{"formula": "triclinic MgS2O6·6H2O", "sg": "#2", "xc": "r2SCAN+rVV10", "mean Bader basin volume (Mg) [Å³]": 4.5, "mean Bader basin volume (H) [Å³]": 1.9, "mean Bader basin volume (S) [Å³]": 5.6, "mean Bader basin volume (O) [Å³]": 18.6}
{"formula": "TbInO3", "sg": "P63cm", "xc": "r²SCAN", "mean Bader basin volume (Tb) [Å³]": 13.8, "mean Bader basin volume (In) [Å³]": 13.5, "mean Bader basin volume (O) [Å³]": 14.4}
{"formula": "rhombohedral Al4AuPd2Ni", "sg": "#166", "xc": "r²SCAN", "mean Bader basin volume (Ni) [Å³]": 17.1, "mean Bader basin volume (Pd) [Å³]": 22.0, "mean Bader basin volume (Au) [Å³]": 24.9, "mean Bader basin volume (Al) [Å³]": 6.7}
{"formula": "tetragonal GaCo4Mn15", "sg": "#123", "xc": "r²SCAN", "mean Bader basin volume (Mn) [Å³]": 12.8, "mean Bader basin volume (Co) [Å³]": 14.2, "mean Bader basin volume (Ga) [Å³]": 16.1}
{"formula": "orthorhombic Zr3PN6", "sg": "#36", "xc": "r²SCAN", "mean Bader basin volume (Zr) [Å³]": 10.6, "mean Bader basin volume (P) [Å³]": 3.6, "mean Bader basin volume (N) [Å³]": 13.4}
{"formula": "ScZr2Al2", "sg": "P4/mbm", "xc": "r²SCAN", "mean Bader basin volume (Sc) [Å³]": 14.0, "mean Bader basin volume (Zr) [Å³]": 20.3, "mean Bader basin volume (Al) [Å³]": 24.7}
{"formula": "Ba3Cu2Al2F16", "sg": "P21", "xc": "r2SCAN+U", "mean Bader basin volume (Ba) [Å³]": 23.4, "mean Bader basin volume (Cu) [Å³]": 9.1, "mean Bader basin volume (Al) [Å³]": 3.0, "mean Bader basin volume (F) [Å³]": 13.4}
{"formula": "monoclinic C12H7Cl2NO6", "sg": "#7", "xc": "r2SCAN+rVV10", "mean Bader basin volume (C) [Å³]": 8.9, "mean Bader basin volume (H) [Å³]": 3.8, "mean Bader basin volume (O) [Å³]": 16.3, "mean Bader basin volume (N) [Å³]": 13.8, "mean Bader basin volume (Cl) [Å³]": 28.7}
{"formula": "monoclinic VMn2Sr3O9", "sg": "#13", "xc": "r2SCAN+U", "mean Bader basin volume (Sr) [Å³]": 15.0, "mean Bader basin volume (Mn) [Å³]": 6.9, "mean Bader basin volume (V) [Å³]": 6.2, "mean Bader basin volume (O) [Å³]": 11.8}
{"formula": "trigonal Zn6IrZr2", "sg": "#164", "xc": "r²SCAN", "mean Bader basin volume (Zr) [Å³]": 15.4, "mean Bader basin volume (Ir) [Å³]": 22.6, "mean Bader basin volume (Zn) [Å³]": 14.8}
{"formula": "orthorhombic Zn3Pd2Ca3", "sg": "#63", "xc": "r²SCAN", "mean Bader basin volume (Ca) [Å³]": 15.1, "mean Bader basin volume (Pd) [Å³]": 28.3, "mean Bader basin volume (Zn) [Å³]": 23.7}
{"formula": "hexagonal Zn3Pt2PdZr3", "sg": "#189", "xc": "r²SCAN", "mean Bader basin volume (Zr) [Å³]": 13.9, "mean Bader basin volume (Pd) [Å³]": 20.4, "mean Bader basin volume (Pt) [Å³]": 24.6, "mean Bader basin volume (Zn) [Å³]": 14.9}
{"formula": "hexagonal ordered Hf0.5Ti0.5P", "sg": "#187", "xc": "r²SCAN", "mean Bader basin volume (Hf) [Å³]": 13.0, "mean Bader basin volume (Ti) [Å³]": 9.8, "mean Bader basin volume (P) [Å³]": 22.1}
{"formula": "monoclinic RuNi2Sc8", "sg": "#12", "xc": "r²SCAN", "mean Bader basin volume (Sc) [Å³]": 13.7, "mean Bader basin volume (Ni) [Å³]": 32.6, "mean Bader basin volume (Ru) [Å³]": 41.3}
{"formula": "Ti4VSi3", "sg": "I4/mcm", "xc": "r²SCAN", "mean Bader basin volume (Ti) [Å³]": 11.0, "mean Bader basin volume (V) [Å³]": 11.7, "mean Bader basin volume (Si) [Å³]": 20.5}
{"formula": "tetragonal Ru5MoSc2B2", "sg": "#127", "xc": "r²SCAN", "mean Bader basin volume (Sc) [Å³]": 9.7, "mean Bader basin volume (Mo) [Å³]": 13.7, "mean Bader basin volume (Ru) [Å³]": 16.9, "mean Bader basin volume (B) [Å³]": 7.9}